Simulation summary

ordered PdGe0.5Si0.5 (space group P21) (keeping the Ni2GeSi lattice) was studied in HSE06, where its theoretical electronic band gap equals 0.0 eV.
CSe2 (space group P42/mnm) was studied in LDA, where its theoretical electronic band gap equals 2.4 eV.
NbF4 (space group I4/mmm) (+3% biaxial strain in the (001) plane, other dimensions held) was studied in HISS, where its theoretical electronic band gap equals 0.0 eV.
Within HSE06, SrMoO3 (space group Imma) (+2.25% shear strain between [100] and [001]) (remark: doubtful) is found to have a theoretical electronic band gap of 0.0 eV.